DFT results

When ordered Hf$_{0.5}$Zr$_{0.5}$WCr (Imm2, no. 44) (+1.6% uniaxial strain along [010]) is calculated with SevenNet-0 (machine-learned potential), the V/N is 17.0 Å^3/atom. When ordered Si$_{0.5}$Ge$_{0.5}$ (Imm2, no. 44) (-0.75% biaxial strain in the (100) plane) is calculated with GFN1-xTB (tight binding), the minimum optical phonon frequency ω$_{min}$ at the Γ point (imaginary modes negative) is 79.99 cm⁻¹. When AuMgTa$_{2}$ (Pmmm, no. 47) is calculated with WC, the D(E) averaged from about 0.2 eV below to about 0.2 eV above E$_{F}$ is 0.973 states/eV per atom and the Fermi velocity averaged over the Fermi surface is 3.312 10⁵ m/s. When NiRu (P4/mmm, no. 123) (on the lattice of NiFe) is calculated with DFT-r2SCAN, the compression modulus is 404 GPa. When ordered Hg$_{0.5}$Zn$_{0.5}$Se (P3m1, no. 156) is calculated with DFT-PBEsol, the V/N is 25.6 Å^3/atom. When ordered Hf$_{0.5}$Zr$_{0.5}$SSe (C2, no. 5) (C2 order with 50% unlike pairs) is calculated with DFT-r2SCAN, the total energy with respect to the C2 configuration with 67% unlike-atom pairs is 0.245 meV per atom. We ran r2SCAN+D3(BJ) on Se$_{4}$SnZr (C2/m, no. 12) (-1% uniaxial strain along [001]) and found that its maximum first-shell bond length around selenium is 2.751 Å and its avg. transverse strain ε$_{T}$ is 0.364 %. We ran rev-vdW-DF2 on NbTe$_{4}$W (P$\bar{6}$m2, no. 187) and found that its ΔH$_{f}$ is -0.24 eV per atom. When Hg$_{3}$S$_{2}$Se$_{3}$TeZn$_{3}$ (P31m, no. 157) is calculated with DFT-PBE, the second-order elastic constant C$_{44}$ is 16.22 GPa, the Hill-averaged Poisson ratio is 0.332, the polycrystalline longitudinal sound velocity is 3.369 km/s, the shear sound speed (polycrystalline) is 1.692 km/s and the θ$_{D}$ from the mean sound velocity is 189.2 K. When Al$_{5}$AuCu$_{4}$ (Cm, no. 8) is calculated with SCAN (remark: doubtful: it includes the strain energy of another functional's geometry), the ΔH$_{f}$ is -0.37 eV per atom. When F$_{6}$KMgMn (Imma, no. 74) is calculated with PBE+U, the maximum local spin moment is 3.810 μB. When an atomically thin sheet of MoReS$_{2}$Se$_{2}$ (+4.5% uniaxial strain in its plane, at right angles to a shortest lattice vector) is calculated with DFT-PBEsol, the a-axis lattice constant is 3.118 Å, the b lattice parameter is 5.798 Å, the average nearest-neighbor distance is 2.427 Å, the thickness d from the bottommost to the topmost atom is 3.380 Å, the shortest S–neighbor distance in the first coordination shell is 2.373 Å and the maximum first-shell bond length around sulfur is 2.492 Å. We ran DFT (LDA) on ordered Ga$_{0.4}$Al$_{0.6}$P$_{0.2}$As$_{0.8}$ (I$\bar{4}$m2, no. 119) and found that its electron effective mass is 0.12 m0. When GaIn$_{2}$P$_{3}$ (Imm2, no. 44) is calculated with DFT-HSE06, the theoretical minimum direct energy gap is 1.527 eV. We ran DFT-r2SCAN on Hf$_{5}$N$_{6}$Zr (P2/m, no. 10) and found that its V/N is 11.6 Å^3/atom. When ordered Si$_{1.5}$Ge$_{0.5}$C (Cm, no. 8) is calculated with MACE-MPA-0 (machine-learned potential) (remark: doubtful: it relaxed to a cell whose proportions differ from the given one's by over 8%), the ΔH$_{f}$ is 0.08 eV per atom.